DFT results

We ran DFT (PBEsol) on the Ti-V-Ni compound Ti₂VNi [P4/mmm, no. 123] and found that its softest optical mode frequency at q = 0 (negative if unstable) is 168.8 cm^-1.
We ran HSE06 hybrid DFT on NaLiAu2F8 [C2/m] (remark: doubtful: two programs disagree under PBEsol) and found that its softest optical mode frequency at q = 0 (negative if unstable) is -77.24 cm^-1.